Calculated properties

Crystal; Symmetry; Method; Remark; Energy of formation [eV per atom]
Zr2VMn; R-3m; optB86b-vdW; doubtful: it includes the strain energy of another functional's geometry; 0.1
Bi2ScAlO6; R-3; r2SCAN+rVV10; -; -2.5
Ta4ZrRh; P4/mmm; r2SCAN+SOC; -; -0.1
ordered Ba2Al0.5Ga0.5Te4; Pm; GAM; -; -0.9